Calculated properties

According to r2SCAN+U, Ba₂Ni₂ClF₇ (P2₁/m) has a highest phonon frequency of 523 cm-1, a highest longitudinal phonon frequency at gamma of 522 cm-1, a mean phonon frequency of 225 cm-1, a Debye temperature of the mean phonon frequency of 432 K, a widest phonon gap of 0 cm-1 and a zero point energy of 41.9 meV/atom.

At the r2SCAN+rVV10 level, YbOCl (R3̄m) shows a highest phonon frequency of 553 cm-1, a highest longitudinal phonon frequency at gamma of 531 cm-1, a mean phonon frequency of 255 cm-1, a Debye temperature of the mean phonon frequency of 489 K, a widest phonon gap of 84 cm-1 and a zero point energy of 47.4 meV/atom.